Crystal, System, Functional, Remark, log10 kf(200 °C) in s⁻¹, log10 kf(300 °C) in s⁻¹, log10 kf(400 °C) in s⁻¹, "log₁₀(k_−1/s⁻¹), reverse step, per site with θ = 1 for each reacting adsorbate, T = 300 °C"
HCOOH* → HCOO* + H* over Mo(110) carrying 1.1 PhMe/nm², A = 1.75 nm², harmonic transition-state theory on RPBE//rev-vdW-DF2, -, 8.4, 9.2, 9.8, -1.8
reaction (Cp)* → cyclo[CCHCHCHCH]* + H* on Ir(111) precovered with 3.9 N per nm², A = 1.03 nm², harmonic transition-state theory on optB88-vdW//rev-vdW-DF2, the same calculation in rev-vdW-DF2 missed its lab check on clean surfaces' barriers, 2.7, 4.7, 6.1, 8.2